DFT results

Compound	Symmetry	Case	Theory	Remark	Result	lab value
GaAs with 2×10¹³ cm⁻³ Ge at +0.3% strain	-	-	effective-mass theory with HSE06 parameters and dopant level	-	impurity ionization energy 29.2 meV; √⟨r²⟩ 3.41 nm	-
Ra$_2$Ca$_2$Bi$_2$O	P6$_3$/mmc, #194	-	HSE06	-	calculated E$_g$^dir 1.54 eV	-
TlBiBrCl$_5$	C2/m, #12	(100) slab	vdW-DF3-opt2	-	surface energy γ 0.1 J/m2	-
BaPa$_2$Ir$_3$	Cmcm, #63	-	r2SCAN	-	calculated E$_{gap}$ 0.0 eV	-
threefold-coordinated N next to Nb in 2 nm HfO$_2$ on 1.17 nm SiO$_2$ with a +0.2 V dipole	-	-	HSE06 trap levels in multiphonon rate equations with Poisson's equation	-	log₁₀ of the V$_{th}$ drift in mV -0.888	-
ScRhAs	P$\bar{6}$2m, #189	-	PBE	-	average volume per atom 17 Å^3/atom	-
10^20.45 cm⁻³ Al-doped 4H-SiC from growth at 2200 °C and anion share 1	-	-	our DFT code (r²SCAN)	in holes, at the solubility limit	log10 of the doping limit in cm⁻³ 20.65	-
fcc gold	-	(100) slab	r²SCAN+rVV10	-	surface energy γ 1.4 J/m2	Au (fcc, Fm-3m): mean surface energy 1.4 J/m² (solid surface tension)
AlGaN of 30% aluminum composition grown at 750 °C and Δμ(N) = −1 eV with 10^19 silicon atoms per cm³	-	-	our DFT code (r²SCAN, Freysoldt)	the most electrons that any dose of the donor gives	log10 of the doping limit in cm⁻³ 19.77	-
CaNb$_4$	P4/nmm, #129	(001) slab	PBE	-	work function 2.7 eV	-
ScOsSi	P$\bar{6}$2m, #189	(11$\bar{2}$1) slab	RPBE	on the ScSi side of (11−21), nearest to Os and Si	RPBE energy barrier for dissociative chemisorption of N$_2$(g) 0.44 eV; dissociation barrier of adsorbed N$_2$ (RPBE) 0.85 eV; DFT-RPBE transition state energy for dissociative chemisorption of N$_2$ 0.44 eV	-
hydrogen in tungsten with 20 ppm of titanium at 320°C	-	-	our DFT code (LDA)	-	trap binding energy E$_b$ 0.299 eV; log10 of the apparent diffusion coefficient in m²/s -8.331; log10(K$_S$,app [mol/(m³ Pa^½)]) -6.16; base-10 logarithm of the permeability coefficient in mol/(m s Pa^½) -14.50	-
Heusler Co2HfSn	Fm-3m	-	r2SCAN	-	calculated E$_{gap}$ 0.0 eV	-
CsAgSc$_2$S$_4$	R3m, #160	-	r2SCAN	-	calculated E$_{gap}$ 1.4 eV	-
rock-salt yttrium monoxide	-	(331) slab	r²SCAN+rVV10	-	surface energy γ 1.1 J/m2	-
40% AlAs-alloyed GaAs:Mg (N_Mg = 10^15.5 cm⁻³, T$_{growth}$ = 550 °C, anion share = 0.42)	-	-	VASP (PBEsol with hybrid band edges)	-	log₁₀ of the valence-band hole concentration in cm⁻³ 15.50; acceptor energy level 0.0353 eV; supersaturation Δμ -0.520 eV	-
AcMg$_2$PdSi	I4/mmm, #139	compare: elements	BEEF-vdW	-	formation energy calculated with the BEEF-vdW functional -0.543 eV atom⁻¹; Bayesian error estimate for the energy of formation (BEEF-vdW) 0.061 eV atom⁻¹	-
PtSi$_{51}$	P1, #1	-	r2SCAN	-	net magnetic moment μ 0.0 μB per atom	-
BP, doped with 10^18.95 cm⁻³ Be, grown at 1100 °C with anion share 0.24	-	-	HSE (25% exact exchange, 33% in cubic BN) defect energies in mass action	-	log₁₀ of the valence-band hole concentration in cm⁻³ 18.67; decimal logarithm of the solubility in atoms per cubic centimetre 19.08; supersaturation Δμ -0.0727 eV	-
La$_6$WO$_{12}$	R$\bar{3}$, #148	-	r2SCAN	-	ρ 6.59 g/cm³; energy relative to competing phases -14 meV/atom; E$_{coh}$ per atom 6.96 eV atom⁻¹	-
CaDy2ThS6	P21/m	-	r2SCAN	-	shear elastic modulus 41 GPa; Young's modulus E 105 GPa	-
double perovskite Sr$_2$ScTaO$_6$	P2$_1$/c, #14	-	r2SCAN	-	net magnetic moment μ 0.0 μB per atom	-
In$_2$AsP at a strain of +1.8%	-	-	VASP (mBJ)	-	log10 of the phononless electron Auger coefficient -29.85 cm⁶/s; log10 of the direct hhe Auger coefficient -28.50 cm⁶/s; height of the lowest X or L conduction-band minimum 0.874 eV	-
CsMo$_2$As$_2$	I4/mmm, #139	-	r²SCAN+rVV10	-	average volume per atom 24 Å^3/atom	-
rubidium lead tribromide	R$\bar{3}$, #148	-	r²SCAN+rVV10	-	net magnetic moment μ 0.0 μB per atom	-
NbRhSb	Pnma, #62	(100) slab	RPBE	-	adsorption energy of atomic hydrogen at the GGA-RPBE level -0.23 eV; ΔE$_{ads}$(CH$_3$) at the RPBE level 0.68 eV; difference in adsorption energy (H minus CH$_3$) calculated with the RPBE functional -0.91 eV	-
osmium on the (0001) face of ruthenium (temperature 200 °C, pressure 100 Pa)	-	-	our DFT code (PBE)	counted from water less hydrogen	energy of adsorbed oxygen -0.12 eV	-
LiAg2PO4	I-4	-	r2SCAN	-	ΔH$_f$ -1.7 eV atom⁻¹	-
NaCuNb$_2$O$_6$	C2/m, #12	-	r2SCAN	-	ΔH$_f$ -2.4 eV atom⁻¹	-
CaLaIr2P	C2	-	r2SCAN	-	calculated E$_{gap}$ 0.0 eV	-
Si grown at 1100 °C and doped with Ga to 10^18.5 cm⁻³	-	-	VASP (PBEsol)	-	log₁₀ of the valence-band hole concentration in cm⁻³ 18.42; acceptor energy level 0.0362 eV; compensating charge density (log10 of the value in cm⁻³) 12.66; supersaturation Δμ -0.614 eV	-
Tl3AsSe3	R3m	-	r2SCAN	-	ΔH$_f$ -0.4 eV atom⁻¹	-